With r2SCAN, we obtain for InNb3O6 (P21/c) a computed band-gap energy of 0.00 eV.
Calculations on SrFe₂SiO₅ (P2₁/c, #14) with r2SCAN+U yield a computed minimum vertical gap between the valence and conduction bands of 2.07 eV.
Calculations on TiGeO₄ (P2₁/c, #14) with r2SCAN yield a magnetization M of 0.00 μB/atom.
With HSE06, we obtain for Ag₂SbXeF₁₁ (C2/c, #15) a computed minimum vertical gap between the valence and conduction bands of 1.18 eV.
Calculations on TiRuTeO₇ (P2₁/c, #14) with r2SCAN+rVV10 yield a V/N of 11.0 Å^3/atom.
With r2SCAN+D4, we obtain for Ag₂HgGeTe₄ (213) (I4̄, #82) (remark: may be polar) a surface formation energy of 0.40 J m⁻².
With PBEsol, we obtain for HfSb (210) (P2₁3, #198) a surface formation energy of 1.47 J m⁻².
Calculations on Ni₂WAl (P1̄, #2) with r2SCAN yield a formation energy per atom of -0.32 eV/atom.
With r2SCAN+rVV10, we obtain for InMoO₄(O₂) (P2₁/c, #14) a computed minimum vertical gap between the valence and conduction bands of 1.32 eV.
With r2SCAN, we obtain for CaRuInGe₂ (Pmmn, #59) a magnetization M of 0.00 μB/atom.
Calculations on LiTcO4 (Cmcm) with r2SCAN yield a formation energy per atom of -1.79 eV/atom.
Calculations on CaCo2Zn3 (P6/mmm) with r2SCAN yield a shear modulus G of 49 GPa and a Young's modulus (Y) of 121 GPa.